Computed values

compound	symmetry	case	observed	theory	result
TiCoNi₄Al₄	P1	neutral Ni vacancy defect (VNi) (next to 6 Al and 2 Ti), cell size N_atoms = 30	-	BEEF-vdW	average DOS within approximately ±0.4 eV of the Fermi level 0.575 states/eV per atom
BaAlP2O8	P-3m1	-	-	HSE06	average DOS within approximately ±0.4 eV of the Fermi level 0.434 states/eV per atom
Nb2C	P-3m1	-	a = 3.122, c = 4.964 Å (Mo2C type)	r2SCAN	lattice parameter a 3.133 angstrom; lattice constant c 4.981 angstrom
TaIrSi	Pnma	Nb replacing Ta (NbTa), 1-in-8 replacement	-	PBEsol	energy of substitution -0.2 eV